{"formula": "Cd2SnAs4", "sg": "Pnma", "case": "(001) surface, ending in 2 As over 2 Cd, from the bulk band edges", "xc": "r2SCAN+rVV10", "conduction band minimum below the vacuum level [eV]": 4.31}
{"formula": "orthorhombic Cu1 Na1 S3 Zr1", "sg": "No. 63", "case": "Na_{Cu}, Δμ at the growth limit of lowest defect ΔH_f", "xc": "r2SCAN with HSE06 band edges", "E_form at the VBM (q = +2) [eV]": 3.08, "E_form at the VBM (q = 0) [eV]": 2.09}